amorphous ternary oxide containing indium and gallium in a mole ratio of 1 to 5, O atom (bonded to 1 In and 2 Ga; 3.57 Å from the defect) at an O vacancy holding one H (charge +1; as H on metal; the missing O was bonded to 1 In and 2 Ga; nearest metals Ga at 1.7 Å, In at 2.2 Å, Ga at 2.8 Å, Ga at 3.0 Å and Ga at 3.3 Å)
functional: LAK on r2SCAN geometries
remark: such values missed their lab check; a learned potential made the glass; includes a lasting rearrangement of the glass
electric quadrupole coupling constant C_Q of the O-17 nucleus: 5.15 MHz

amorphous ternary oxide containing gallium and zinc in a mole ratio of 5 to 1, O atom (neighbours Ga at 1.81 Å (which has 4 O), Ga at 1.89 Å (5 O), Ga at 2.03 Å (5 O); 2.26 Å from the defect) at an O vacancy (charge +2; the missing O was bonded to 3 Ga; nearest metals Ga at 2.2 Å, Ga at 2.5 Å, Ga at 2.6 Å, Ga at 3.1 Å and Zn at 3.1 Å)
functional: LAK on r2SCAN geometries
remark: such values missed their lab check; a learned potential made the glass
electric quadrupole coupling constant C_Q of the O-17 nucleus: 4.57 MHz
η_Q: 0.63